Simulation summary

Within BEEF-vdW, MnRhBi3 [Cmmm, #65] (compare: mixture) is found to have a BEEF-vdW formation energy of -0.096 eV per atom, a formation energy uncertainty from the BEEF-vdW ensemble of 0.116 eV per atom, a spread in the energy relative to the mixture of competing phases of 67 meV/atom and an ensemble probability of stability against decomposition into its competing phases of 37 %.
Within DFT-r2SCAN, Hf3Ni2Si3 [Cmcm, #63] is found to have a magnetic moment per atom of 0.00 μB/atom.
Ag2MgSiSe4 [Pmn21, #31] was studied in r2SCAN+rVV10, where its bulk modulus B_0 equals 51 GPa.
Sc4ZrN4 [I4/m, #87] was studied in DFT-r2SCAN, where its γ (most stable face and termination) equals 1.38 J/m² and its electron work function for the energetically most favorable surface orientation and termination equals 2.57 eV.
Within DFT-r2SCAN, ScSn2 [I41/amd, #141] is found to have a modulus of rigidity of 40 GPa and a Young's modulus (Y) of 100 GPa.
Within DFT-r2SCAN, TiVN [P4/nmm, #129] is found to have a minimum over directions of the r2SCAN phonon-limited resistivity ρ at room temperature of 14.09 μΩ-cm, a resistivity anisotropy ρ_max/ρ_min (r2SCAN) of 1.54, a phonon-limited resistivity at 77 K from the Ziman formula (r2SCAN) of 0.97 μΩ-cm, a temperature coefficient of the phonon-limited resistivity at room temperature in r2SCAN of 0.452 % per K, a Drude relaxation time at room temperature (r2SCAN) of 13.2 fs and a r2SCAN plasma frequency of 4.81 eV.
CuPS [Pnma, #62] was studied in r2SCANh, where its magnetic moment per atom equals 0.00 μB/atom.
Cu8Hg4TcSi3Te8Se8 [C2] was studied in DFT-HSE06, where its theoretical band gap E_g equals 0.67 eV.